Simulation summary

- TiOBr in Pmmn, at 300 K: r²SCAN+U+rVV10 median speed (heat carriers along the worst direction) 1.5 km/s, median lifetime (heat carriers along the worst direction) 58 ps